{"compound": "LiMn3Br8", "space_group": "R-3m", "method": "r²SCAN+rVV10", "net magnetic moment μ [μB/atom]": 1.17}
{"compound": "Li2Tl2GeTe4", "space_group": "Fmm2", "method": "HSEsol", "net magnetic moment μ [μB/atom]": 0.00}